BEEF-vdW gives hexagonal Hf2SiO (space group P63/mmc) a lowest zone-center optical phonon frequency (negative if imaginary) of 58.64 cm⁻¹.
PET-OMat-S (machine-learned potential) gives cubic CdZrCu4 (space group F-43m) a lowest zone-center optical phonon frequency (negative if imaginary) of 105.4 cm⁻¹.
HSE06 predicts that orthorhombic Ti4LiCu (space group Cmmm) (cell parameters taken from Zr4LiCu) has a lowest zone-center optical phonon frequency (negative if imaginary) of 41.87 cm⁻¹.
PBEsol predicts that tetragonal SrAuCuSi2 (space group I-4m2) (+0.8% axial strain in the [001] direction) has a lowest zone-center optical phonon frequency (negative if imaginary) of 75.16 cm⁻¹.